Simulation summary

At the rev-vdW-DF2//r2SCAN+rVV10 level, the reaction Ga (adatom) + As (top layer) → Ga (top layer) + As (adatom) (incorporation of an adatom) on clean Si(001)-2×1 terminated by a monolayer of As (2.36 nm² cell) (remark: not checked against measurements) shows an energy of incorporation, negative when favorable of 0.35 eV.

According to HSE06-D3(BJ)//r2SCAN+rVV10, the reaction Be (adatom) + Ga (top layer) → Be (top layer) + Ga (adatom) (incorporation of an adatom) on bare GaAs(110) (1.35 nm² cell) (remark: not checked against measurements) has an energy of incorporation, negative when favorable of -1.19 eV.